TiNi₆As in P4/mmm, no. 123 by r2SCAN-L (remark: doubtful: it includes the strain energy of another functional's geometry) => E_f -0.28 eV atom⁻¹
ordered KGaI₀.₅Br₂.₅ in P1, no. 1 by BLYP (remark: doubtful: it includes the strain energy of another functional's geometry) => E_f -1.12 eV atom⁻¹
Ba₂FeZnN in P4/mmm, no. 123 by PBEsol (remark: not the ground state; doubtful) => E_f -0.27 eV atom⁻¹
Sr2Rh4NiSn3 in P-4m2 by PBEsol => E_f -0.47 eV atom⁻¹
Ba₂Mg₂As₂O in I4/mmm, no. 139 by MS-PBEl (remark: doubtful: it includes the strain energy of another functional's geometry) => E_f -1.46 eV atom⁻¹
LiYO₂ in P4/nmm, no. 129 by r2SCAN+D3(BJ) => E_f -3.14 eV atom⁻¹
Zr₂PbB in R3̄m, no. 166 by r2SCAN+rVV10 => E_f -0.61 eV atom⁻¹
Pt5Ni in Cmmm by r2SCAN => E_f -0.06 eV atom⁻¹
InCu₂SnBi in C2/m, no. 12 by MACE-MPA-0 (machine-learned potential) => E_f 0.07 eV atom⁻¹
TiNbSb in I4/mmm by PET-OMat-S (machine-learned potential) => E_f -0.37 eV atom⁻¹
YFe2CoC in P4/mmm by rVV10 (remark: doubtful: it includes the strain energy of another functional's geometry) => E_f -0.04 eV atom⁻¹
ordered InAs₀.₁₂₅P₀.₃₇₅Sb₀.₅ in C2, no. 5 by SOGGA11 (remark: doubtful: it includes the strain energy of another functional's geometry) => E_f -0.06 eV atom⁻¹
BaNi₂Si in Pmmn, no. 59 by PBEsol => E_f -0.47 eV atom⁻¹
AgTi₄ in R3̄m, no. 166 by r2SCAN+D3(BJ) => E_f 0.07 eV atom⁻¹
Cs₂Na₂HfSe₄ in C222, no. 21 by HSE06 => E_f -1.41 eV atom⁻¹
Ta₆C in P3̄1m, no. 162 by MS-PBEl => E_f -0.04 eV atom⁻¹
Pb2HgSe3 in Immm by r2SCAN => E_f -0.47 eV atom⁻¹
TiReCo₄ in F4̄3m, no. 216 by PBEsol => E_f -0.12 eV atom⁻¹
MnCoHfSi₂ in I4̄m2, no. 119 by SOGGA => E_f -0.72 eV atom⁻¹
KSeO₄ in P1̄, no. 2 by MACE-MPA-0 (machine-learned potential) => E_f -1.12 eV atom⁻¹
Nb₂CoNi₃ in Cmmm, no. 65 by r2SCAN => E_f -0.08 eV atom⁻¹
CuCr2SnO6 in R3 by PBEsol => E_f -1.58 eV atom⁻¹
Co₂PdAl₄ in Imm2, no. 44 by vdW-DF-cx (remark: doubtful: it includes the strain energy of another functional's geometry) => E_f -0.35 eV atom⁻¹
CrSBr in C2/m by r2SCAN (remark: doubtful: it includes the strain energy of another functional's geometry) => E_f -1.10 eV atom⁻¹
Ba2SrPbTe4 in P2/m by WC => E_f -1.43 eV atom⁻¹
Si₅CSn₄ in R3m, no. 160 by r2SCAN => E_f 0.38 eV atom⁻¹
ordered HgS₀.₅Se₀.₅ in R3m, no. 160, 38% unlike-species pairs, R3m ordering by r2SCAN => E_f -0.21 eV atom⁻¹
U2CoPtPb in Pmc21 by LDA (remark: doubtful: it includes the strain energy of another functional's geometry) => E_f -0.11 eV atom⁻¹
Pb₂SnS₃ in Immm, no. 71, initial space group: Immm by SevenNet-0 (machine-learned potential) => E_f -0.49 eV atom⁻¹
A15 Nb₃Ir by SOGGA => E_f -0.43 eV atom⁻¹
In₂Ga₃N₃Sb₂ in R3m, no. 160 by PET-OMAD-S (machine-learned potential) => E_f -0.08 eV atom⁻¹
HfWMn4 in F-43m by r2SCAN-L => E_f -0.07 eV atom⁻¹